Computed values

compound & space group & system & theory & result & measured \\
\hline
Li2TiSiO5 & Pnma & temperature: 300 & DFT (r2SCAN) & lattice thermal conductivity κ$_L$ in the c direction at 300 K from the phonon BTE with the r2SCAN functional 3.76 W m⁻¹ K⁻¹; r2SCAN gain in phonon thermal conductivity at 300 K with all elements monoisotopic 0.99 % & - \\
CdGaSbTe & Pmn21 & temperature: 300 & r2SCAN+rVV10 & lattice thermal conductivity κ$_L$ in the c direction at 300 K from the phonon BTE with the r2SCAN functional 5.20 W m⁻¹ K⁻¹ & - \\
chalcopyrite cadmium tin diphosphide & - & temperature: 300, grain: 1 & r2SCAN+rVV10 & lattice thermal conductivity κ$_L$ in the c direction at 300 K from the phonon BTE with the r2SCAN functional 16.98 W m⁻¹ K⁻¹ & thermal conductivity 14 W/(m K) (chalcopyrite, 300 K) \\
CuBeGaSe3 & C2221 & temperature: 300 & DFT (r2SCAN) & lattice thermal conductivity κ$_L$ in the c direction at 300 K from the phonon BTE with the r2SCAN functional 10.61 W m⁻¹ K⁻¹ & - \\